First-principles data

compound & symmetry & case & theory & result \\
\hline
LiYSnTe₃ & Imm2 & temperature: 600, bands: hse06, carriers: holes, doping: 19 & strained cells' levels (r2SCAN, without spin-orbit coupling) & hole deformation potential 1.8 eV \\
FeGaF₅ & C2/m & - & r2SCAN+U & atomic volume 12.5 Å^3/atom \\